First-principles data

Task: estimate the PET-MAD-S 1.6 (machine-learned potential) result for Ba2N2Cl (space group C2/c, no. 15).
Answer: E_f -1.48 eV/atom

Q: What does PET-OMAD-S (machine-learned potential) give for BaRh2In (space group R-3m, no. 166)?
A: The E_f is -0.27 eV/atom.